DFT results

- a single C adatom on Hf(0001): DFT-PBEsol (remark: the adatom is metastable, as it's lower once it enters or rearranges the surface) distance to the nearest Hf atom (at its lowest site) 2.06 Å, height above the clean surface's outermost atom (at its lowest site) 0.39 Å, magnitude of its Hirshfeld spin moment (at its lowest site) 0.00 μB